{"compound": "titanium cluster containing 5 atoms on alpha-cristobalite SiO₂(101), single silanol density 4.9 per nm²", "system": "lowest total energy among the structures sampled, no cluster-surface reaction", "method": "rev-vdW-DF2", "remark": "the same calculation in r2SCAN+rVV10 missed its lab check; may include a change of the surface itself; rests on an intact structure that is metastable against reacting with the surface; the program warned about an electronic state; a cluster reacted with the surface in this method; the flat form isn't level", "binding energy per atom against isolated adatoms (positive if bound) [eV]": 2.13, "energy to detach one atom as an isolated adatom [eV]": 3.02, "energy per atom relative to the bulk metal [eV]": 2.03, "binding energy per atom against free atoms (positive if bound) [eV]": 3.36, "energy to split into adsorbed clusters of 3 and 2 atoms [eV]": 2.56}
{"compound": "amorphous In-Ga-Zn oxide (In:Ga:Zn = 2:2:1)", "system": "Ga atom (bonded to 6 O; 3.34 Å from the defect) at interstitial H (charge -1; as a hydroxyl; nearest metals Zn at 2.4 Å, In at 2.7 Å, In at 2.8 Å, Ga at 2.9 Å and In at 3.1 Å)", "method": "r²SCAN", "remark": "such values missed their lab check; a learned potential made the glass; metals trap two of the electrons, and in HSE06 such forms are almost never as stable as charge +1", "quadrupole coupling C_Q of ⁷¹Ga [MHz]": 6.6, "field-gradient asymmetry η": 0.64}
{"compound": "pseudomorphic Ti/Fe(100)", "method": "r2SCAN+rVV10", "biaxial misfit strain (positive if stretched) (against fcc (100) at the same volume per atom) [%]": -1.4}
{"compound": "beta-silicon nitride", "space_group": "P6₃/m", "system": "substitutional Al impurity at the Si site next to interstitial H, charge -1, spin 1/2, about Cs symmetry, nucleus: Si with 4 N at 1.73 to 1.74 Å, 2.74 Å from the atom with the most spin", "method": "PBEsol on HSE06 geometries", "remark": "this charge is never the stable one; the isotropic part lacks core polarization", "isotropic ²⁹Si hyperfine coupling a [MHz]": -2.02, "axial ²⁹Si hyperfine coupling b (A∥ = a + 2b) [MHz]": -0.49}
{"compound": "gaseous WF5(OSiMe3)", "system": "name: pentafluoro(trimethylsiloxo)tungsten", "method": "ωB97X-D3(BJ)", "zero-point energy [eV]": 3.495}
{"compound": "gaseous Si(NMe2)2", "system": "name: bis(dimethylamido)silicon", "method": "binary-encounter-Bethe (BEB) theory on Hartree-Fock orbitals with an ωB97M-V threshold", "remark": "not checked against measurements", "electron-impact ionization rate coefficient (Maxwellian electrons, kT = 2 eV) [m³/s]": 8.9e-16, "electron-impact ionization rate coefficient (Maxwellian electrons, kT = 3 eV) [m³/s]": 5.3e-15, "electron-impact ionization rate coefficient (Maxwellian electrons, kT = 5 eV) [m³/s]": 2.9e-14, "electron-impact ionization rate coefficient (Maxwellian electrons, kT = 10 eV) [m³/s]": 1.4e-13}
{"compound": "vitreous LaAlO₃", "system": "reaction La-O + HF → La-F + H-O of one molecule with one La-O bond, single typical site, bond length 2.5 Å, first shell of target La: 6 O, of leaving O: 1 Al and 3 La, angles to the bond at O: 94°, 98°, 141°", "method": "PBE0-D3(BJ) on r2SCAN+rVV10 geometries", "remark": "a learned potential made the glass", "computed gap of the cell at Γ (before the molecule comes) [eV]": 6.00}
{"compound": "Ti on an inner site of S in free-standing monolayer TiS3", "method": "r2SCAN+rVV10", "most stable charge with Fermi level in mid gap [e]": 1}
{"compound": "dicobalt hexacarbonyl tert-butylacetylene adsorbed on bare MgO(100)", "system": "undissociated, 0.71 molecules/nm²", "method": "r2SCAN+rVV10", "deformation energy of the surface [eV]": 0.05, "deformation energy of the adsorbate [eV]": 0.05, "interaction energy of the deformed adsorbate and surface [eV]": -1.11, "nonlocal dispersion term of the adsorption energy [eV]": -0.65}
{"compound": "hydroxylated (0001) surface of α-Al₂O₃ at a bridging OH coverage of 15.3 nm⁻²", "system": "band of the bend of OH bonded to two Al (the 3rd highest in wavenumber of 3 such; 2 modes per cell) at the reacting site before the step O-H* + MoF6 → O-MoF5* + HF, 1.4 nm² per periodic cell", "method": "rev-vdW-DF2", "remark": "such values missed their lab check in r2SCAN+rVV10; less sure, as it couples to atoms that were held", "harmonic wavenumber (intensity-weighted mean) [cm-1]": 749}
{"compound": "Cu₂O(100) with a bridging OH density of 5.6 nm⁻², as a model of the native oxide on Cu", "system": "reaction [C2H5O]* + Hf(NMe2)4 → NMe2* + [C2H5O]Hf(NMe2)3 (Hf(NMe2)4 = tetrakis(dimethylamido)hafnium) at a full inhibitor layer of ethanol (bound by EtOH + OH* → C2H5O* + H2O; 5.6 per nm²), less one molecule per cell,, in-plane cell area 1.43 nm²", "method": "HSE06-D3(BJ)//r2SCAN+rVV10", "remark": "not checked against measurements; from a constrained structure, not a true saddle", "transition-state energy (relative to the separated reactants) [eV]": 2.16, "activation barrier (from the adsorbed state) [eV]": 2.89}
{"compound": "gas-phase reaction Hf(CH2tBu)(NMe2)3 → Hf(NMe2)3 + CH2tBu", "method": "ωB97M(2)//PBE0-D3(BJ)", "remark": "not checked against measurements", "bond dissociation enthalpy at 298 K [kJ/mol]": 327.0}